Formula, Symmetry, Method, Result, measured
BaAl4, "I4/mmm, #139", r2SCAN, density 3.45 g/cm³; energy above competing phases -107 meV/atom; cohesive energy 3.56 eV/atom; states at Fermi level 0.23 per eV per atom, density 3.54 g/cm³ (X-ray density)
AgCuGa2Te2Se2, "C2, #5", r2SCAN+rVV10, net magnetic moment 0.00 μB/atom, -
MnF3, C2/c, HSE06, largest atomic moment 3.27 μB; magnetisation 0.85 T; lead of parallel spins over the best other order 26 meV per magnetic atom, "ordered moment 4 μB (monoclinic, for Mn, 4.2 K)"
Mg3SbN, "P6_3/mmc, #194", r2SCAN, density 4.06 g/cm³; energy above competing phases 41 meV/atom; cohesive energy 3.21 eV/atom, -